Calculated properties

According to PET-MAD-S 1.6 (machine-learned potential), a (010)-oriented surface of BaAg2AlSe4 (I222) (10.7 Å thick layer) (remark: doubtful) has a surface energy of 0.41 J/m².
At the PET-OMat-S (machine-learned potential) level, the (110) surface of RuPtNi2Al2 (P4mm) (3.9 Å film) shows a surface energy of 1.77 J/m².
According to r²SCAN, a (100)-oriented surface of RhIr2Te6 (C2/m) (10.0 Å thick layer) has a surface energy of 0.60 J/m².
According to r²SCAN, a (010)-oriented surface of Sc2SbBi (Pbcm) (7.2 Å thick layer) has a surface energy of 0.86 J/m².
At the OFR2 level, a (100)-oriented surface of ZnAlNO (Pca21) (13.7 Å thick layer) (remark: doubtful: it includes the strain energy of another functional's geometry) shows a surface energy of 1.70 J/m².
According to vdW-DF-cx, a (010)-oriented surface of PtPd5GeSi2 (Amm2) (22.3 Å thick layer) (remark: doubtful: it includes the strain energy of another functional's geometry) has a surface energy of 1.84 J/m².
At the HSE06 level, the (10-10) surface of Sc2ZrN3 (P-3m1) (5.5 Å film) (remark: doubtful: it includes the strain energy of another functional's geometry) shows a surface energy of 2.80 J/m².
According to r²SCAN, a (100)-oriented surface of BaPtGe3 (I4mm) (4.6 Å thick layer) has a surface energy of 0.75 J/m².
At the HSE06 level, a (11-20)-oriented surface of Pb4SnSSe4 (R3m) (6.4 Å thick layer) shows a surface energy of 0.39 J/m².
According to SevenNet-0+D3(BJ) (machine-learned potential), the (001) surface of RhAsTe (P213) (12.3 Å film) has a surface energy of 1.05 J/m².
According to GGA-PBEsol, a (11-20)-oriented surface of LiCeCu2P2 (P-3m1) (4.0 Å thick layer) has a surface energy of 1.19 J/m².
At the LDA level, a (10-11)-oriented surface of Ca6Sn2O (P-3m1) (12.3 Å thick layer) (remark: doubtful: it includes the strain energy of another functional's geometry) shows a surface energy of 0.86 J/m².
At the GGA-PBEsol level, a (0001)-oriented surface of La2Y3 (R-3m) (14.5 Å thick layer) shows a surface energy of 1.07 J/m².
According to PET-OMat-S (machine-learned potential), the (11-20) surface of Ti4C2AsP (P-6m2) (7.8 Å film) has a surface energy of 2.14 J/m².
According to GGA-PBEsol, the (110) surface of YRhGe (Pnma) (5.4 Å film) has a surface energy of 1.81 J/m².
At the PET-OMAD-S (machine-learned potential) level, a (010)-oriented surface of Y5HfN6 (C2/m) (5.1 Å thick layer) shows a surface energy of 2.35 J/m².
At the HSE06 level, a (11-20)-oriented surface of CaLaPd2As2 (P-3m1) (4.3 Å thick layer) (remark: doubtful: it includes the strain energy of another functional's geometry) shows a surface energy of 1.14 J/m².
According to vdW-DF-cx, a (110)-oriented surface of MgZrPdZn (F-43m) (18.3 Å thick layer) (remark: doubtful: it includes the strain energy of another functional's geometry) has a surface energy of 1.69 J/m².
At the GGA-PBEsol level, a (110)-oriented surface of V4Cr5 (I4/mmm) (6.1 Å thick layer) shows a surface energy of 3.25 J/m².
At the r²SCAN level, a (001)-oriented surface of Ag2In (Pnma) (13.2 Å thick layer) shows a surface energy of 0.86 J/m².
At the HISS level, a (110)-oriented surface of Mn3Fe3Ni4 (P4/mmm) (3.5 Å thick layer) (remark: doubtful: it includes the strain energy of another functional's geometry) shows a surface energy of 0.70 J/m².
At the r²SCAN level, a (100)-oriented surface of BaPdO3 (C2/m) (9.7 Å thick layer) shows a surface energy of 0.51 J/m².
At the MACE-MPA-0 (machine-learned potential) level, a (110)-oriented surface of Pt3Zn2 (P4/mmm) (4.0 Å thick layer) shows a surface energy of 1.54 J/m².
According to r2SCAN+SOC, a (110)-oriented surface of RuCuAl2 (Fm-3m) (8.4 Å thick layer) (remark: doubtful: it includes the strain energy of another functional's geometry) has a surface energy of 1.55 J/m².